When an O atom (bonded to 1 In and 2 Ga; 3.24 Å from the defect) at an O vacancy (charge +2; the missing O was bonded to 1 In and 2 Ga; nearest metals In at 2.0 Å, Ga at 2.3 Å, Ga at 2.5 Å, Ga at 3.5 Å and Ga at 3.7 Å) in amorphous In-Ga-Zn oxide (In:Ga:Zn = 2:3:1) is calculated with DFT (r2SCAN) (remark: such values missed their lab check; a learned potential made the glass; includes a lasting rearrangement of the glass), the quadrupole coupling C_Q of ¹⁷O is 5.56 MHz and the field-gradient asymmetry η is 0.47. When a surface Rh atom (bonded to 9 Rh, and to 2 C of the adsorbate; 0.2 Å above the adsorbate-free surface's top heavy atom) beside intact adsorbed CpH on bare Rh(111) (coverage 1.01 per nm²) is calculated with r2SCAN+rVV10, the shortest bond length Rh-Rh is 2.66 Å, the longest bond length Rh-Rh is 2.79 Å, the shortest bond length Rh-C (to the adsorbate) is 2.13 Å and the longest bond length Rh-C (to the adsorbate) is 2.24 Å. When N₂O on Ir(111) in the presence of preadsorbed EtCp (1.9 ligands/nm²) (periodic surface cell of 1.61 square nanometres) is calculated with optB88-vdW//rev-vdW-DF2 (remark: the same calculation in rev-vdW-DF2 missed its lab check on clean surfaces; the clean surface's cell may differ in width), the change in adsorption energy from the clean surface (positive if weaker) is -0.31 eV. When a Zn atom (bonded to 4 O at 1.92 to 2.00 Å) (the highest in coupling of 3 such) in amorphous indium-zinc oxide (1:5 In:Zn) (sample 6, generated by quenching, no defect introduced) is calculated with HSE06 on r2SCAN geometries (remark: such values missed their lab check; a learned potential made the glass), the quadrupole coupling C_Q of ⁶⁷Zn is -8.0 MHz. We ran PBEsol ΔSCF on r2SCAN geometries on an oxygen–magnesium defect pair (OAs–MgGa) in zincblende GaAs (charge -2, atom: Mg with 1 O at 1.99 Å, 3 As at 2.69 to 2.74 Å and 1 Ga at 2.87 Å, part of the defect) (remark: such values missed their lab check, which had only other elements; one k-point can split like atoms by about 0.3 eV; the frozen core may make Mg's shifts 10 to 20% too large) and found that its core-level Mg 2p binding-energy shift (relative to Mg on Ga's site at charge -1) is 0.37 eV. We ran a collision-limit estimate on ωB97M-V//PBE0-D3(BJ) on the gas-phase reaction MgCp(CF3) → MgCp + CF3 (remark: not checked against measurements) and found that its log10 of an upper bound on the high-pressure rate constant in s⁻¹ (200 °C) is -15.4, its log10 of an upper bound on the high-pressure rate constant in s⁻¹ (300 °C) is -9.6 and its log10 of an upper bound on the high-pressure rate constant in s⁻¹ (400 °C) is -5.4. We ran HSE06 on r2SCAN geometries on an O atom (bonded to 3 In at 2.05 to 2.11 Å) in amorphous indium-zinc oxide (2:1 In:Zn) (sample 4, generated by quenching, no defect introduced) (remark: such values missed their lab check; a learned potential made the glass) and found that its quadrupole coupling C_Q of ¹⁷O is 3.95 MHz. We ran HSE06 on r2SCAN geometries on an O atom (bonded to 2 In and 1 Ga; 2.32 Å from the defect) at interstitial H (charge +1; as a hydroxyl; nearest metals In at 2.3 Å, In at 2.5 Å, In at 2.6 Å, Zn at 2.7 Å and In at 2.8 Å) in In-Ga-Zn oxide (amorphous, 3:2:1 metal atomic ratio) (remark: such values missed their lab check; a learned potential made the glass) and found that its quadrupole coupling C_Q of ¹⁷O is 5.77 MHz.